Computed values

Within HSE06 ΔSCF on r2SCAN+rVV10 geometries, an N atom (bonded to 2 C and Zr, and to Zr of the surface; one of 2 alike) of intact adsorbed ZrCp(NMe2)3 on OH-terminated m-ZrO2(-111) (4.5 bridging OH nm⁻²) (coverage 0.75 per nm²) (remark: its lab check passed, but had no case like this; partly dissociated, with a bond stretched by over 18%; a bond of the surface opens) is found to have an E_B(N 1s) (adsorbate-free surface E_vac = 0, calibrated to one experimental line) of 402.56 eV.